Calculated properties

barium metatantalate (C2/m, no. 12), W_Ta center, 1 in every 12 substituted by SOGGA (remark: doubtful: it includes the strain energy of another functional's geometry) -> substitution energy E_sub 3.7 eV
YRuCo2Ga4 (R-3m), (10-10) surface, 3.5 Å film by HSE06 -> theoretical band gap 0.0 eV
CdIn4Sb4S (11-20) (R3m, no. 160), 9.1 Å thick layer by HSE06 -> theoretical band gap 1.5 eV
CoAsO4 (Imma), Ge substituting for As, 1 in 4 by HSE06 -> theoretical maximum bandgap in the neighbourhood of the Fermi energy 3.023 eV, theoretical E_LUMO − E_HOMO 0.000 eV, total magnetic moment per cell 1 μB, maximum spin magnetic moment on a single atom 0.126 μB